First-principles data

| compound | symmetry | system | theory | result |
|---|---|---|---|---|
| MnTlO2 | No. 2 | - | r2SCAN+U | bulk modulus B 28 GPa |
| Ni3Co2Ti4ScLi3Ge5 | No. 5 | temperature: 600, doping: 21 | DFT (r2SCAN) | complexity factor Nv*K* for n-type doping of 10²¹ carriers/cm³ at 600 K 1.1; n-type PF_best/PF_worst at 600 K and the optimal doping for the best axis 3.5; Nv*K* at 600 K for a hole density of 10²¹ cm⁻³ 2.3; peak σS² along the most favourable axis relative to σS² along the least favourable axis at equal p-type doping (600 K) 1.1 |
| AgRhDy2(211) surface | No. 225 | - | DFT (r2SCAN) | electron work function 3.21 eV |
| Rb3Po4O12 | No. 229 | - | anisotropic Eliashberg theory in PBEsol | anisotropic Eliashberg Tc 6.2 K |